Calculated properties

With GAM, we obtain for trigonal BaTa2O6 in P-31m, trigonal a directional harmonic mean hole mass ⟨1/m_h*⟩⁻¹ of 1.156 mₑ.
Calculations on the triclinic CuWO4 (110) surface (3.4 Å thick film) with hybrid DFT (HSE06) (remark: not the ground state) yield an ionization potential (IP) of 8.56 eV.
Calculations on the (10-10) surface of La2Cu3Al in P63/mmc (14.4 Å film) with DFT (PBEsol) yield a calculated electronic band gap of 0.00 eV.
With CHGNet 0.3.0 (machine-learned potential), we obtain for the monoclinic NiWO4 (001) surface in P21/c, monoclinic (10.0 Å thick film) an E_surf of 0.71 J m⁻².
Calculations on Bi_Te in orthorhombic ordered PbS0.5Se0.25Te0.25 in Pmm2, orthorhombic (on 1 of 4 sublattice sites) with DFT (r2SCAN) yield a cell length a of 4.361 angstrom, a b of 6.135 angstrom, a c of 8.897 angstrom, an average distance from the dopant site to its 6 nearest neighbors of 3.173 angstrom and a ΔV_atom/V_atom of 0.127 %.
Calculations on the trirutile Cr2WO6 (100) surface (4.6 Å thick film) with DFT (r2SCAN) (remark: not the ground state) yield an ionization potential (IP) of 5.76 eV.
With DFT (PBEsol), we obtain for SrCa3Se4 in Imma a directional harmonic mean hole mass ⟨1/m_h*⟩⁻¹ of 0.381 mₑ.
Calculations on orthorhombic ordered Mg0.5Zn1.5SiO4 in Imm2, orthorhombic with GW (G0W0@r2SCAN) yield a calculated largest eigenvalue gap in the neighborhood of the Fermi level of 4.837 eV and a calculated highest occupied to lowest unoccupied eigenvalue gap of 4.837 eV.